First-principles data

Formula; Space group; System; Functional; Result
Pt5S4Se3Te3; P1; Cl(S) defect (site 4 of 4), on 1 of 8 sublattice sites; r2SCAN+D3(BJ); "lattice parameter along the a axis 3.746 angstrom; unit-cell parameter b 6.541 angstrom; unit cell dimension c 13.96 angstrom; mean dopant–neighbour distance over the 3 closest atoms 2.667 angstrom; ΔV_atom/V_atom 1.506 %"
Ba2Pt4Ga3Sb; C222; neutral Ga-on-Ba antisite, 30-atom cell, from the pure elements; PBEsol; defect formation enthalpy ΔH_f 3.18 eV
WCo8; I4/mmm; -; r²SCAN; magnetization M 1.25 μ_B/atom
WMoIrAg; -; (001) surface slab, about 10 Å thick, orientation given in the ordered crystal's axes, with niobium in place of the outermost molybdenum; PBEsol+DMFT; "largest paramagnetic-state d-shell local moment at long times 0.216 μ_B; highest instantaneous on-site magnetic moment of the d electrons 1.797 μ_B; quasi-particle mass in units of the bare band mass 1.098"
scheelite HfGeO4; -; As(Ge) defect, 12.5% As-doped; SCAN+rVV10; "calculated widest band gap in the vicinity of the Fermi level 2.484 eV; calculated electronic gap between occupied and empty levels 0.464 eV"
WSnS4; C2/m; two-dimensional structure, 2 layers thick; LDA; calculated E_g 0.00 eV
MgSnO2; Fmm2; V(Sn)^× defect (site 2 of 2), periodic cell with 36 atoms; LDA; "net μ_spin per cell 0.007 μ_B; maximum site-projected spin moment 0.001 μ_B"
Ti3Bi; I4/mcm; -; PBEsol; min. optical phonon freq. at Γ (imag. as negative) 59.76 1/cm